With DD-r2SCAN, we obtain for F on C's site next to a vacancy of C in 4H-SiC (P63mc) (on the quasi-cubic site of C and the quasi-cubic site of C, net spin 0 μB at charge +1 and 1 μB at charge 0, in a metastable form at charge +1) a mass-weighted atomic displacement between the relaxed +1 and 0 charge states of 3.45 amu^½ Å and a max. atomic displacement, +1/0 of 0.68 Å.

With HSE06 hybrid DFT, we obtain for the point defect Ta_{i} in β-Si3N4 (net spin 3 μB at charge +2 and 2 μB at charge +1) a mass-weighted atomic displacement between the relaxed +2 and +1 charge states of 0.98 amu^½ Å and a max. atomic displacement, +2/+1 of 0.09 Å.

With r2SCAN meta-GGA, we obtain for the H_{i}–Hf_{Al} complex in alpha-Al2O3 (R-3c) (net spin 1 μB at charge +1 and 0 μB at charge 0) (remark: one charge is never the lowest (negative U)) a mass-weighted atomic displacement between the relaxed +1 and 0 charge states of 2.15 amu^½ Å and a max. atomic displacement, +1/0 of 0.22 Å.

Calculations on the point defect Al_{N} in wurtzite AlN (P63mc) (net spin 3 μB at charge +1 and 2 μB at charge 0) with HSE06 hybrid DFT yield a mass-weighted atomic displacement between the relaxed +1 and 0 charge states of 1.95 amu^½ Å and a max. atomic displacement, +1/0 of 0.25 Å.